Computed values

HSE06 run on orthorhombic Ag2AlHf2ScSe8 [P2221] finished: heat of formation = -1.21 eV per atom
r2SCAN run on (010) orthorhombic aluminium vanadate surface [Cmcm] finished: surface energy per unit area = 0.70 J m-2
r2SCAN run on hexagonal C2GaTa3 [P63/mmc] finished: bulk modulus B = 244 GPa
r2SCAN run on monoclinic GeN4Si6 [P21], V_N× finished: change in total supercell magnetisation on introducing a vacancy = 1 μB
r2SCAN+U run on monoclinic Mg5O6V [C2/m] finished: theoretical density = 3.93 g/cm3, formation energy ΔEcp relative to the most competing phases = 10 meV per atom
r2SCAN run on monoclinic Co5MnPt4 [P21/m] finished: theoretical density = 14.29 g/cm3, formation energy ΔEcp relative to the most competing phases = 70 meV per atom, cohesive energy (E_coh) = 5.16 eV per atom, DOS(EF) = 0.51 per eV per atom
r2SCAN run on CaNi4Ga6 [P-6m2], (11-20) surface, no spin finished: surface energy per unit area = 1.24 J m-2
PBEsol run on tetragonal Al7IrRe5 [I4mm] finished: bulk modulus B = 220 GPa
PET-MAD, on structures that it relaxed and DFT didn't run on Hf2AlN MAX phase [P63/mmc], (0001) surface (remark: on the Al side of (0001), with the saddle 0.35 eV below the gas) finished: H2O dissociation barrier starting from the gas-phase molecule, with energies and relaxed structures from a machine-learned interatomic potential = 0.00 eV
r2SCAN+rVV10 run on trigonal francium oxide [P-3m1] finished: modulus of elasticity in shear = 6 GPa, elastic modulus = 17 GPa
HSE06 run on PoTeO4 [P21/c] finished: calculated band-gap energy = 3.07 eV
r2SCAN run on (001) tetragonal AlRh2Tl surface [P4/mmm] finished: surface energy per unit area = 0.90 J m-2
HSE06 run on tetragonal CaO4Rb2Sn [I-4] finished: calculated direct band gap = 4.28 eV, theoretical density = 3.93 g/cm3, formation energy ΔEcp relative to the most competing phases = 36 meV per atom
r2SCAN+rVV10 run on (111) orthorhombic Cs2F4Sr surface [Cmce] finished: surface energy per unit area = 0.39 J m-2
r2SCAN run on monoclinic Au3Mo7PdV [C2/m] finished: bulk modulus B = 221 GPa
r2SCAN+rVV10 run on tetragonal IO2Sn2 [I4/mmm] finished: magnetic moment per atom = 0.00 μB/atom
r2SCAN run on tetragonal Co8Re [I4/mmm] finished: site magnetic moment (max.) = 1.92 μB, μ_0M_s = 1.68 T, modulus of the electron spin polarization P(EF) = 26 %, energy by which FM order is favored over the best competing order = 28 meV per magnetic atom
the study of doping limits (r2SCAN+rVV10, against HSE06's band edges) run on K2Hg3S4 [Pbcn] finished: EF − EV at the p-type doping limit = 0.46 eV, n-type Fermi-level pinning position below the conduction band edge = 0.46 eV, lower of the two doping limits, each measured into the gap from its band edge = 0.46 eV
r2SCAN run on Ba2MoO5 [Pnma] finished: heat of formation = -2.82 eV per atom
r2SCAN+U run on vanadium dioxide(B) finished: site magnetic moment (max.) = 1.06 μB, μ_0M_s = 0.34 T, modulus of the electron spin polarization P(EF) = 100 %, energy by which FM order is favored over the best competing order = 7 meV per magnetic atom
r2SCAN run on tetragonal ordered LiCuHg0.5Zn0.5SnS4 [P-4] finished: cell volume per atom = 21.3 Å3/atom
r2SCAN+rVV10 run on monoclinic CdCl5Zn2 [C2/m] finished: modulus of elasticity in shear = 10 GPa, elastic modulus = 25 GPa
r2SCAN+U run on Sr6Fe4O13 [Cmmm] finished: modulus of elasticity in shear = 75 GPa, elastic modulus = 189 GPa
r2SCAN run on triclinic Al2O7Si2 [P-1] finished: cell volume per atom = 10.4 Å3/atom